Simulation summary

## NiAl(110) surface carrying 1.1 adsorbed oxygen atoms per nm², with no adsorbates beforehand, removal of one surface atom as NiO(g), lateral cell area of 0.92 nm²
rev-vdW-DF2//r2SCAN+rVV10 results
remark: not checked against measurements; an upper bound
minimum removal energy over the sites sampled, any ligands coming from the surface: 7.16 eV

## gaseous SnCl3(OSiMe3), name: trichloro(trimethylsiloxo)tin
binary-encounter-Bethe (BEB) theory on Hartree-Fock orbitals with an ωB97M-V threshold results
remark: not checked against measurements
maximum total electron ionization cross section σ<sub>max</sub>: 24.1 Å²
electron energy at the ionization cross section maximum: 74 eV